Calculated properties

Zn$_{13}$Mg (Fm$\bar{3}$c) | SevenNet-l3i5 (machine-learned potential) | polycrystalline longitudinal sound velocity 3.635 km/s | polycrystalline transverse sound velocity 1.369 km/s | Debye temperature from elastic constants 182.2 K